Computed values

Formula  Space group  System  Functional  Result
MgI2  R-3m  +1.5% biaxial strain in the (0001) plane  PBEsol+D3(BJ)  energy relative to the unstrained cell 2.781 meV/atom; mean in-plane stress, positive in tension 0.913 GPa
Zr2Al  I4/mcm  -0.5% biaxial strain in the (001) plane  SevenNet-l3i5 (machine-learned potential)  energy relative to the unstrained cell 0.388 meV/atom; mean in-plane stress, positive in tension -0.588 GPa
cubic K2SiF6  Fm-3m  -0.8% uniaxial strain along [001]  BLYP  energy relative to the unstrained cell 0.087 meV/atom; uniaxial stress, positive in tension -0.208 GPa
double perovskite MgLa2TiO6  -  -1.6% uniaxial strain along [100]  PBEsol  energy relative to the unstrained cell 2.142 meV/atom; uniaxial stress, positive in tension -3.450 GPa
Ga3Al2P5  Cm  -3% uniaxial strain along [100], other dimensions held  SevenNet-0 (machine-learned potential)  energy relative to the unstrained cell 7.466 meV/atom; uniaxial stress, positive in tension -3.959 GPa
Cd2PI  P3m1  -2.4% biaxial strain in the (0001) plane  rev-vdW-DF2  energy relative to the unstrained cell 11.68 meV/atom; mean in-plane stress, positive in tension -2.406 GPa
alpha-LiAlO2  -  +2% biaxial strain in the (0001) plane  rigid-ion Morse (force field)  energy relative to the unstrained cell 9.856 meV/atom; mean in-plane stress, positive in tension 9.610 GPa
GeSi5  I-4m2  -0.75% biaxial strain in the (001) plane  GFN1-xTB (tight binding)  energy relative to the unstrained cell 1.030 meV/atom; mean in-plane stress, positive in tension -0.984 GPa
high quartz (SiO2)  -  +1.6% biaxial strain in the (11-20) plane  Tersoff (force field)  energy relative to the unstrained cell 3.420 meV/atom; mean in-plane stress, positive in tension 2.402 GPa
ZrVN2  P-3m1  -3% biaxial strain in the (0001) plane  SevenNet-l3i5 (machine-learned potential)  energy relative to the unstrained cell 27.94 meV/atom; mean in-plane stress, positive in tension -14.58 GPa
InGaN2  Cm  +1.5% uniaxial strain along [100]  PBE  energy relative to the unstrained cell 1.768 meV/atom; uniaxial stress, positive in tension 2.824 GPa
GeS  -  atomically thin sheet, -1.2% uniaxial strain in its plane, at right angles to a shortest lattice vector  PET-OMAD-S (machine-learned potential)  energy relative to the unstrained cell 0.112 meV/atom; uniaxial stress, positive in tension -0.121 N/m